According to r2SCAN meta-GGA, interstitial Ga in beta-Ga2O3 (C2/m) (charge +3, on the Ga site with 6 O at 1.94 to 2.08 Å) has a q<sub>Bader</sub>(Ga) for one atom 1.4 Å from the defect center of 1.85 e, a q<sub>Bader</sub>(Ga) for one atom 1.5 Å from the defect center of 1.83 e, an average Bader charge of 2 O atoms 2.0 Å from the defect center of -1.28 e, a q<sub>Bader</sub>(O) for one atom 2.1 Å from the defect center of -1.31 e, an average Bader charge of 3 O atoms 2.2 Å from the defect center of -1.28 e and an average Bader charge of 2 O atoms 3.4 Å from the defect center of -1.31 e.
According to r2SCAN meta-GGA, Al on Ga's site next to interstitial F in wurtzite GaN (P63mc) (charge +1) has an average Bader charge of 2 Ga atoms 3.3 Å from the defect center of 1.62 e, a q<sub>Bader</sub>(N) for one atom 3.3 Å from the defect center of -1.71 e, a q<sub>Bader</sub>(Ga) for one atom 3.4 Å from the defect center of 1.61 e, an average Bader charge of 2 N atoms 3.5 Å from the defect center of -1.60 e, an average Bader charge of 2 Ga atoms 3.5 Å from the defect center of 1.60 e and a q<sub>Bader</sub>(Ga) for one atom 5.3 Å from the defect center of 1.61 e.
At the r2SCAN on r2SCAN+rVV10 geometries level, a surface Ga atom (bonded to 4 O, and to O of the adsorbate; 1.6 Å below the adsorbate-free surface's top heavy atom) beside reacted H2O (split into OH (on Ga and In) and H (on O)) on bare amorphous InGaZnO4 (coverage 0.86 per nm²) (remark: one small patch, and a learned potential made the glass; other products may be lower) shows a Bader charge on Ga in the ground state of 1.89 e and a Bader charge of Ga with the core hole (hole charge included) of 2.26 e.
At the r2SCAN meta-GGA level, the complex formed by an oxygen-for-arsenic substitution and a gallium-site vacancy (O<sub>As</sub>–V<sub>Ga</sub>) in zinc-blende gallium arsenide (#216) (charge -2, atom: Ga with 1 O at 2.00 Å and 3 As at 2.47 to 2.51 Å, 2.0 Å from the defect) shows a ground-state Bader charge of Ga of 0.92 e and a Δq<sub>Bader</sub>(Ga) relative to the pristine bulk of 0.25 e.